formula  symmetry  case  theory  ¹⁷O quadrupolar coupling constant C_Q [MHz]  atomic spin population (Voronoi partitioning) [electrons]
monoclinic HfO2  P2_1/c, monoclinic  Ca_Hf–N_O, charge 0, spin 1/2, on the O site with 3 Hf at a mean 2.08 Å, about C1 symmetry, nucleus: O with 1 N at 1.37 Å, 2 Hf at 2.15 to 2.16 Å and 1 Ca at 2.37 Å, 1.37 Å from the atom with the most spin  r2SCAN on HSE06 geometries  -10.1  0.176